compound  symmetry  theory  result
tetragonal Ba$_{2}$MnRuO$_{6}$  I4/mmm  r²SCAN+U  computed bandgap 0.0 eV
tetragonal Y$_{2}$ZrP$_{3}$  I4/mmm  DFT-r2SCAN  computed bandgap 0.0 eV
monoclinic Li$_{2}$FeO$_{3}$  C2/m  r²SCAN+U  volume per atom 9 Å³ per atom
hexagonal Hf$_{3}$AlB$_{8}$  P6/mmm  DFT-r2SCAN  interband contribution to ε$_{2}$ at 0.5 eV 29; interband contribution to ε$_{2}$ at 0.75 eV 34; interband contribution to ε$_{2}$ at 1 eV 33; interband contribution to ε$_{2}$ at 1.25 eV 27; interband contribution to ε$_{2}$ at 1.5 eV 24; interband contribution to ε$_{2}$ at 2 eV 19
orthorhombic La$_{2}$RhIn$_{3}$  Pmm2  DFT-r2SCAN  5d-projected local density of states at the Fermi level per eV per lanthanum atom 0.72; 4f-projected local density of states at the Fermi level per eV per lanthanum atom 0.11; 4d-projected local density of states at the Fermi level per eV per rhodium atom 0.55; 5s-projected local density of states at the Fermi level per eV per indium atom 0.025; 5p-projected local density of states at the Fermi level per eV per indium atom 0.57
cubic Ba$_{2}$MnTeO$_{6}$  Fm$\bar{3}$m  r²SCAN+U  highest ν$_{NQR}$(O) 2.21 MHz
HfIrCu  Cmcm  DFT-r2SCAN  ratio of absorption cross-section to particle volume for a small sphere suspended in water at wavelengths of 400 to 700 nm 16 μm²/μm³; ratio of absorption cross-section to particle volume for a small sphere suspended in water at wavelengths of 700 to 1350 nm 5.4 μm²/μm³
C19H13BrO  P-1  r²SCAN+rVV10  volume per atom 10 Å³ per atom
tetragonal Mn$_{2}$CoPd  P4/mmm  DFT-r2SCAN  plasma frequency ω$_{p}$ 5.30 eV; RMS Fermi velocity 7.17 ×10⁵ m/s; ρ$_{0λ}$ product 13.4 ×10⁻¹⁶ Ω m²; minimum plasma frequency 4.48 eV; maximum plasma frequency 5.67 eV; ρ$_{0λ}$ along the best axis 11.7 ×10⁻¹⁶ Ω m²
tetragonal Ti$_{2}$Co$_{3}$  I4/mmm  DFT-r2SCAN  titanium electric field gradient (V$_{zz}$) 0.55 ×10²¹ V/m²; Ti quadrupolar asymmetry parameter η$_{Q}$ 0.00; Ti quadrupolar coupling constant C$_{Q}$ (absolute value) 3.31 MHz; highest ν$_{NQR}$(Ti) 0.709 MHz
monoclinic CaLa$_{2}$HfAs$_{4}$  P2/m  r²SCAN+rVV10  ratio of absorption cross-section to particle volume for a small sphere suspended in water at wavelengths of 400 to 700 nm 12 μm²/μm³; ratio of absorption cross-section to particle volume for a small sphere suspended in water at wavelengths of 700 to 1350 nm 4.9 μm²/μm³
orthorhombic VMnAs$_{2}$  Pnnm  DFT-HSE06  computed bandgap 0.0 eV
orthorhombic HfTiAuN  Cmcm  DFT-r2SCAN  plasma frequency ω$_{p}$ 3.18 eV; RMS Fermi velocity 4.46 ×10⁵ m/s; ρ$_{0λ}$ product 23.7 ×10⁻¹⁶ Ω m²; minimum plasma frequency 2.33 eV; maximum plasma frequency 3.89 eV; ρ$_{0λ}$ along the best axis 17.3 ×10⁻¹⁶ Ω m²
RbMnPu2Se4  Cmcm  r²SCAN+rVV10  nearest-neighbour bond length d(Mn–Se) 2.48 Å; nearest-neighbour bond length d(Pu–Se) 2.91 Å; nearest-neighbour bond length d(Rb–Se) 3.36 Å
orthorhombic Sm$_{3}$FeO$_{6}$  Cmc2$_{1}$  r²SCAN+U  depth of the other spin channel's band edge below the valence band maximum 0.22 eV; energy separation between the spin-up and spin-down conduction band minima 1.28 eV
orthorhombic HfTaMn  Imma  DFT-r2SCAN  interband contribution to ε$_{2}$ at 0.5 eV 44; interband contribution to ε$_{2}$ at 0.75 eV 41; interband contribution to ε$_{2}$ at 1 eV 40; interband contribution to ε$_{2}$ at 1.25 eV 35; interband contribution to ε$_{2}$ at 1.5 eV 30; interband contribution to ε$_{2}$ at 2 eV 31